{"compound": "YCuSi", "space_group": "P-6m2", "system": "Cu_Y⁰, 36-atom supercell, referenced to the pure elements", "method": "hybrid DFT (HSE06)", "remark": "doubtful: it includes the strain energy of another functional's geometry", "E_form [eV]": 4.0}
{"compound": "CrZn3Ir5", "space_group": "Imm2", "method": "MGGAC", "total magnetic moment per atom [Bohr magnetons per atom]": 0.2}
{"compound": "Cr2Co", "space_group": "I4/mmm", "method": "DFT-PBEsol", "elastic modulus C44 [GPa]": 107.0}
{"compound": "Zr2Co2Au (100)", "space_group": "P4/mbm", "system": "film thickness 3.4 Å", "method": "DFT (r2SCAN)", "specific surface energy [J m⁻²]": 1.8}
{"compound": "TiNb2Si2", "space_group": "P4/mbm", "system": "In_Si, substitution level 1/12", "method": "HSEsol", "DOS near E_F (about ±0.4 eV) [states/eV per atom]": 0.227}
{"compound": "Fe3Pd5", "space_group": "P4/mmm", "method": "DFT-PBEsol", "transverse elastic wave velocity in the polycrystal [km/s]": 2.774, "elastic Debye temperature θ_D [K]": 387.5}
{"compound": "NiCu2Al", "space_group": "P4/mmm", "method": "MN15-L", "DOS near E_F (about ±0.4 eV) [states/eV per atom]": 0.393}
{"compound": "In3Ga3AlSb7", "space_group": "P1", "method": "rev-vdW-DF2", "computed highest occupied to lowest unoccupied eigenvalue gap [eV]": 0.051}